trigonal Hf4SnS4Se6 [P3m1]; hybrid DFT (HSE06); calculated band gap: 1.02 eV